Simulation summary

CuFeSe₂ (I4̄2d, no. 122) was studied in r²SCAN+rVV10, where its theoretical density equals 5.53 g/cm^3 and its energy of cohesion equals 3.95 eV/atom. As measured, it has a density of 5.45 g/cm³ (eskebornite, X-ray density).
MgPtO₃ (R3c, no. 161) was studied in DFT-r2SCAN, where its theoretical density equals 8.46 g/cm^3, its formation energy ΔE_cp relative to the most competing phases equals 21 meV/atom and its energy of cohesion equals 4.76 eV/atom.
Zr₃Ir₂PtGa₃ (P6̄2m, no. 189) was studied in DFT-r2SCAN, where its theoretical density equals 11.36 g/cm^3, its energy of cohesion equals 6.05 eV/atom and its DOS at E_F equals 0.523 per eV per atom.
NaNbN₂ (I4̄2d, no. 122) was studied in r²SCAN+rVV10, where its theoretical density equals 3.88 g/cm^3, its formation energy ΔE_cp relative to the most competing phases equals 47 meV/atom and its energy of cohesion equals 5.36 eV/atom.
Within DFT-r2SCAN, RbLiSe (P4/nmm, no. 129) is found to have a theoretical density of 3.57 g/cm^3 and an energy of cohesion of 3.00 eV/atom.
Within DFT-r2SCAN, MgCuGe (P4/nmm) is found to have a theoretical density of 5.45 g/cm^3, a formation energy ΔE_cp relative to the most competing phases of 4 meV/atom, an energy of cohesion of 3.36 eV/atom and a DOS at E_F of 0.28 per eV per atom.
Mg₂SnS₄ (I4̄, no. 82) was studied in DFT-r2SCAN, where its theoretical density equals 2.82 g/cm^3 and its formation energy ΔE_cp relative to the most competing phases equals 70 meV/atom. As measured, Mg2SnS4 (orthorhombic, Pnma) has a density of 3.237 g/cm³ (single crystal, calculated from X-ray cell).
Within r²SCAN+rVV10, Ta₃Te₂ (P4/nmm, no. 129) is found to have a theoretical density of 11.79 g/cm^3, a formation energy ΔE_cp relative to the most competing phases of 89 meV/atom, an energy of cohesion of 6.21 eV/atom and a DOS at E_F of 0.74 per eV per atom.
Within DFT-r2SCAN, Sr₂Rh₅B₄ (Fmmm, no. 69) is found to have a theoretical density of 7.75 g/cm^3, a formation energy ΔE_cp relative to the most competing phases of 1 meV/atom, an energy of cohesion of 5.67 eV/atom and a DOS at E_F of 0.43 per eV per atom.
Within DFT-r2SCAN, BaZnTiO₄ (P1, no. 1) is found to have a theoretical density of 4.60 g/cm^3, a formation energy ΔE_cp relative to the most competing phases of 64 meV/atom and an energy of cohesion of 5.63 eV/atom.
Within r²SCAN+rVV10, CsPd₃Bi₃ (P6₃/m, no. 176) is found to have a theoretical density of 8.53 g/cm^3, a formation energy ΔE_cp relative to the most competing phases of 79 meV/atom, an energy of cohesion of 3.40 eV/atom and a DOS at E_F of 0.59 per eV per atom.
Within DFT-r2SCAN, NaLiTeO₄ (Pmc2₁, no. 26) is found to have a theoretical density of 4.50 g/cm^3, a formation energy ΔE_cp relative to the most competing phases of 38 meV/atom and an energy of cohesion of 3.91 eV/atom.
Within r²SCAN+rVV10, TlPbSCl (P1̄, no. 2) is found to have a theoretical density of 7.07 g/cm^3, a formation energy ΔE_cp relative to the most competing phases of 73 meV/atom and an energy of cohesion of 3.33 eV/atom.
Within DFT-PBEsol, Li₂CaSi (Fm3̄m, no. 225) is found to have a theoretical density of 1.98 g/cm^3 and a DOS at E_F of 0.03 per eV per atom.
RaPbSn (P-3m1) was studied in r²SCAN+rVV10, where its theoretical density equals 7.94 g/cm^3, its formation energy ΔE_cp relative to the most competing phases equals 10 meV/atom, its energy of cohesion equals 3.34 eV/atom and its DOS at E_F equals 0.02 per eV per atom.
Within r²SCAN+rVV10, BaCu2S2 (Pnma) is found to have a theoretical density of 5.76 g/cm^3, a formation energy ΔE_cp relative to the most competing phases of -9 meV/atom and an energy of cohesion of 4.47 eV/atom.
LaIrB (Cmce) was studied in DFT-r2SCAN, where its theoretical density equals 9.92 g/cm^3, its formation energy ΔE_cp relative to the most competing phases equals 25 meV/atom, its energy of cohesion equals 6.50 eV/atom and its DOS at E_F equals 0.45 per eV per atom.
ThIrSb (F4̄3m, no. 216) was studied in DFT-r2SCAN, where its theoretical density equals 11.86 g/cm^3 and its energy of cohesion equals 6.26 eV/atom.
Within DFT-r2SCAN, Tc₂BH (R3̄m, no. 166) is found to have a theoretical density of 9.43 g/cm^3, an energy of cohesion of 5.43 eV/atom and a DOS at E_F of 0.332 per eV per atom.
Ba₂MgH₆ (P3̄m1, no. 164) was studied in r²SCAN+rVV10, where its theoretical density equals 4.05 g/cm^3, its formation energy ΔE_cp relative to the most competing phases equals -28 meV/atom and its energy of cohesion equals 2.85 eV/atom.
Within r²SCAN+rVV10, La₃Ac₃B₂N₇ (Cm, no. 8) is found to have a theoretical density of 8.06 g/cm^3 and a formation energy ΔE_cp relative to the most competing phases of 1 meV/atom.
Within DFT-r2SCAN, Fe2GaAl (I4/mmm) is found to have a theoretical density of 6.83 g/cm^3, a formation energy ΔE_cp relative to the most competing phases of 59 meV/atom, an energy of cohesion of 4.07 eV/atom and a DOS at E_F of 0.23 per eV per atom.
β-Ga₂Se₃ (Cc, no. 9) was studied in r²SCAN+rVV10, where its theoretical density equals 5.08 g/cm^3, its formation energy ΔE_cp relative to the most competing phases equals -25 meV/atom and its energy of cohesion equals 3.53 eV/atom. As measured, Ga2Se3 (phase not stated) has a cohesive energy of 3.37 eV per atom (heats of formation).
Within DFT-r2SCAN, IrBe₂B₂ (P4/nmm, no. 129) is found to have a theoretical density of 8.69 g/cm^3, a formation energy ΔE_cp relative to the most competing phases of 579 meV/atom, an energy of cohesion of 5.22 eV/atom and a DOS at E_F of 0.33 per eV per atom.
Mo₂P (P6₃/mmc, no. 194) was studied in DFT-r2SCAN, where its theoretical density equals 8.29 g/cm^3, its formation energy ΔE_cp relative to the most competing phases equals 165 meV/atom, its energy of cohesion equals 5.19 eV/atom and its DOS at E_F equals 0.59 per eV per atom.
Within DFT-r2SCAN, KPtTl (P21/m) (no spin) is found to have a theoretical density of 8.07 g/cm^3 and a DOS at E_F of 0.212 per eV per atom.
BaAgSb (P63/mmc) was studied in DFT-r2SCAN, where its theoretical density equals 6.38 g/cm^3, its formation energy ΔE_cp relative to the most competing phases equals -111 meV/atom and its energy of cohesion equals 3.42 eV/atom.
BaAuTl3 (I4mm) was studied in DFT-r2SCAN, where its theoretical density equals 10.37 g/cm^3, its formation energy ΔE_cp relative to the most competing phases equals 4 meV/atom, its energy of cohesion equals 2.75 eV/atom and its DOS at E_F equals 0.52 per eV per atom.
ordered LuSBr₀.₅Cl₀.₅ (Pmm2, no. 25) was studied in r²SCAN+D4, where its theoretical density equals 5.46 g/cm^3 and its formation energy ΔE_cp relative to the most competing phases equals 1 meV/atom.
Rb₂Au₃ (Immm, no. 71) was studied in r²SCAN+rVV10, where its theoretical density equals 8.95 g/cm^3, its formation energy ΔE_cp relative to the most competing phases equals -31 meV/atom, its energy of cohesion equals 2.91 eV/atom and its DOS at E_F equals 0.19 per eV per atom.
Within DFT-r2SCAN, cinnabar-type HgTe is found to have a theoretical density of 8.32 g/cm^3, a formation energy ΔE_cp relative to the most competing phases of 34 meV/atom and an energy of cohesion of 1.53 eV/atom. In experiments on HgTe (F-43m), the cohesive energy is 1.64 eV per atom. In experiments on HgTe (coloradoite, F-43m), the density is 8.07 g/cm³ (natural mineral, specific gravity).
Within DFT-r2SCAN, Sc₃Ti₄Ta₃O₂₀ (Cmmm, no. 65) is found to have a theoretical density of 5.85 g/cm^3, a formation energy ΔE_cp relative to the most competing phases of 29 meV/atom and an energy of cohesion of 7.11 eV/atom.